- bond-breaking step NH3* → NH2* + hydrogen adatom on molybdenum (321) with a preadsorbed N(CH3)2 density of 3.6 nm⁻², surface cell area 1.11 nm²: harmonic transition-state theory on optB88-vdW//rev-vdW-DF2 (remark: the same calculation in rev-vdW-DF2 missed its lab check on clean surfaces' barriers; any barrier to entering the layer is left out) base-10 logarithm of the reaction probability per incident gas molecule at 300 °C, if not blocked by the layer -2.1